| Formula | System | Theory | Remark | Result |
|---|---|---|---|---|
| amorphous multicomponent oxide with In, Ga and Zn cations in a mole ratio of 1:4:1 | Ga atom (bonded to 4 O; 3.31 Å from the defect) at interstitial H (charge -1; as H on metal; nearest metals Ga at 1.6 Å, Ga at 1.8 Å, Zn at 2.8 Å, Ga at 3.1 Å and In at 3.2 Å) | HSE06 on r2SCAN geometries | such values missed their lab check; a learned potential made the glass; usually not the lowest form at this charge | quadrupole coupling C_Q of ⁷¹Ga -15.5 MHz |
| amorphous ternary oxide containing indium and gallium in a mole ratio of 1 to 2 | Ga atom (bonded to 5 O; 3.36 Å from the defect) (the higher in coupling of 2 such) at an O vacancy holding one H (charge -1; as H on metal; the missing O was bonded to 2 In and 2 Ga; nearest metals In at 1.8 Å, Ga at 2.0 Å, In at 2.1 Å, Ga at 2.5 Å and Ga at 3.7 Å) | LAK on r2SCAN geometries | such values missed their lab check; a learned potential made the glass; metals trap two of the electrons, and in HSE06 such forms are almost never as stable as charge +1 | quadrupole coupling C_Q of ⁷¹Ga -10.2 MHz |
| amorphous ternary oxide containing indium and gallium in a mole ratio of 1 to 1 | Ga atom (bonded to 4 O at 1.81 to 1.87 Å), defect-free, melt-quenched sample 7 | LAK on r2SCAN geometries | such values missed their lab check; a learned potential made the glass | quadrupole coupling C_Q of ⁷¹Ga 17.5 MHz |
| amorphous In-Ga oxide (In:Ga = 1:5) | Ga atom (bonded to 4 O; 3.45 Å from the defect) at an O vacancy holding one H (charge -1; as H on metal; the missing O was bonded to 3 Ga; nearest metals Ga at 1.8 Å, Ga at 1.8 Å, Ga at 2.6 Å, Ga at 3.4 Å and Ga at 3.5 Å) | r²SCAN | such values missed their lab check; a learned potential made the glass; metals trap two of the electrons, and in HSE06 such forms are almost never as stable as charge +1; includes a lasting rearrangement of the glass | quadrupole coupling C_Q of ⁷¹Ga 28.8 MHz; field-gradient asymmetry η 0.36 |
| amorphous multicomponent oxide with In, Ga and Zn cations in a mole ratio of 2:3:1 | Ga atom (bonded to 5 O; to 4 O without the defect; 2.54 Å from the defect) at interstitial H (charge -1; as a hydroxyl; nearest metals Ga at 2.5 Å, In at 2.6 Å, In at 2.7 Å, In at 3.0 Å and In at 3.2 Å) | HSE06 on r2SCAN geometries | such values missed their lab check; a learned potential made the glass; it may ionize in a larger cell; metals trap two of the electrons, and in HSE06 such forms are almost never as stable as charge +1 | quadrupole coupling C_Q of ⁷¹Ga 24.5 MHz |
| amorphous ternary oxide containing gallium and zinc in a mole ratio of 2 to 1 | Ga atom (with a share of the trapped electrons; neighbours O at 1.90, 1.90, 2.23 and 2.30 Å; nearest metal Ga at 2.62 Å; 1.48 Å from the defect) at an O vacancy (charge 0; the missing O was bonded to 2 Ga and 1 Zn; nearest metals Ga at 1.5 Å, Ga at 1.5 Å, Zn at 2.3 Å, Ga at 2.9 Å and Ga at 3.3 Å) | LAK on r2SCAN geometries | such values missed their lab check; a learned potential made the glass; the sign means little, as η is near 1 | quadrupole coupling C_Q of ⁷¹Ga 26.3 MHz; field-gradient asymmetry η 0.92 |
| amorphous Ga-Zn oxide (Ga:Zn = 5:1) | Ga atom (bonded to 4 O at 1.79 to 1.86 Å), defect-free, quenched sample 7 | r2SCAN with semicore states | such values missed their lab check; a learned potential made the glass | quadrupole coupling C_Q of ⁷¹Ga -16.3 MHz |
| amorphous Ga2O3 (a-Ga2O3) | Ga atom (bonded to 4 O; 3.18 Å from the defect) at interstitial H (charge +1; as a hydroxyl; nearest metals Ga at 2.3 Å, Ga at 2.4 Å, Ga at 2.4 Å, Ga at 2.5 Å and Ga at 2.9 Å) | HSE06 on r2SCAN geometries | such values missed their lab check; a learned potential made the glass | quadrupole coupling C_Q of ⁷¹Ga 25.6 MHz |